Formula; Symmetry; System; Method; Result
Fe₃Ge; Fm3̄m, cubic; Ag incorporated on the Fe sublattice (next to 4 Fe and 4 Ge), Ag doping level: 4.17%; PBEsol; "density of states within about 0.4 eV of the Fermi level 0.821 states/eV per atom; spin polarisation near the Fermi level -5.17 %; net spin moment of the cell 40.68 μB; largest spin moment on one atom 2.570 μB"
KGeO6I; P312; -; HSE06; computed smallest direct gap 4.900 eV